Sn₂LiBr₆ in Pnnm
functional: r2SCAN+rVV10
unscreened Drude plasma frequency ħω_p: 1.64 eV
lowest of the three principal unscreened plasma energies: 0.56 eV
energy of the lowest-lying plasmon: 1.03 eV
interband absorption edge: 0.38 eV
photon-energy span of the clear window above the plasmon: 0.00 eV
percentage of solar radiation absorbed by an opaque slab: 83 %

Ga₅AuSc₃ in P6̄2m
functional: r²SCAN
unscreened Drude plasma frequency ħω_p: 2.88 eV
lowest of the three principal unscreened plasma energies: 2.82 eV
energy of the lowest-lying plasmon: 14.67 eV
percentage of solar radiation absorbed by an opaque slab: 46 %
fraction of daylight transmitted by a 10-nm-thick film: 16 %
hyperbolic bandwidth: 0.00 eV

Ca4In3Sn in P4/mmm
functional: r²SCAN
unscreened Drude plasma frequency ħω_p: 5.67 eV
lowest of the three principal unscreened plasma energies: 5.34 eV
energy of the lowest-lying plasmon: 11.49 eV
−ε1/ε2 at 633 nm: 1.1
percentage of solar radiation absorbed by an opaque slab: 31 %
fraction of daylight transmitted by a 10-nm-thick film: 41 %

ZrFeAl in Imma
functional: r²SCAN
unscreened Drude plasma frequency ħω_p: 3.66 eV
lowest of the three principal unscreened plasma energies: 2.91 eV
energy of the lowest-lying plasmon: 17.33 eV
−ε1/ε2 at 633 nm: 0.06
percentage of solar radiation absorbed by an opaque slab: 42 %
fraction of daylight transmitted by a 10-nm-thick film: 24 %

NiHf₂Ge in P2₁/m
functional: r²SCAN
unscreened Drude plasma frequency ħω_p: 3.64 eV
lowest of the three principal unscreened plasma energies: 2.92 eV
energy of the lowest-lying plasmon: 17.70 eV
−ε1/ε2 at 633 nm: 0.08
percentage of solar radiation absorbed by an opaque slab: 46 %
fraction of daylight transmitted by a 10-nm-thick film: 35 %

Bi₂MgY in P4/nmm
functional: r2SCAN+rVV10
unscreened Drude plasma frequency ħω_p: 4.02 eV
lowest of the three principal unscreened plasma energies: 1.99 eV
energy of the lowest-lying plasmon: 13.68 eV
percentage of solar radiation absorbed by an opaque slab: 47 %
fraction of daylight transmitted by a 10-nm-thick film: 22 %
hyperbolic bandwidth: 0.00 eV

AlIrTh in P6̄2m
functional: r²SCAN
unscreened Drude plasma frequency ħω_p: 3.19 eV
lowest of the three principal unscreened plasma energies: 2.72 eV
energy of the lowest-lying plasmon: 15.51 eV
percentage of solar radiation absorbed by an opaque slab: 44 %
fraction of daylight transmitted by a 10-nm-thick film: 25 %
hyperbolic bandwidth: 0.00 eV

Sn₂AuMg₆ in Immm
functional: r²SCAN
unscreened Drude plasma frequency ħω_p: 4.51 eV
lowest of the three principal unscreened plasma energies: 4.25 eV
energy of the lowest-lying plasmon: 11.25 eV
percentage of solar radiation absorbed by an opaque slab: 45 %
fraction of daylight transmitted by a 10-nm-thick film: 33 %
hyperbolic bandwidth: 0.00 eV

Al₄NiLu in Cmcm
functional: r²SCAN
unscreened Drude plasma frequency ħω_p: 4.50 eV
lowest of the three principal unscreened plasma energies: 2.84 eV
energy of the lowest-lying plasmon: 16.31 eV
percentage of solar radiation absorbed by an opaque slab: 38 %
fraction of daylight transmitted by a 10-nm-thick film: 16 %
hyperbolic bandwidth: 0.00 eV

Ca3Pt7Al2 in R-3m
functional: r²SCAN
unscreened Drude plasma frequency ħω_p: 3.09 eV
lowest of the three principal unscreened plasma energies: 2.90 eV
−ε1/ε2 at 633 nm: 0.17
percentage of solar radiation absorbed by an opaque slab: 37 %
fraction of daylight transmitted by a 10-nm-thick film: 24 %
hyperbolic bandwidth: 0.00 eV

GaIrNiNb in I4̄m2
functional: r²SCAN
unscreened Drude plasma frequency ħω_p: 1.82 eV
lowest of the three principal unscreened plasma energies: 1.70 eV
energy of the lowest-lying plasmon: 16.09 eV
percentage of solar radiation absorbed by an opaque slab: 44 %
fraction of daylight transmitted by a 10-nm-thick film: 17 %
hyperbolic bandwidth: 0.00 eV

PtHfMg in Pnma
functional: r²SCAN
unscreened Drude plasma frequency ħω_p: 3.34 eV
lowest of the three principal unscreened plasma energies: 3.05 eV
energy of the lowest-lying plasmon: 14.28 eV
percentage of solar radiation absorbed by an opaque slab: 46 %
fraction of daylight transmitted by a 10-nm-thick film: 37 %
hyperbolic bandwidth: 0.00 eV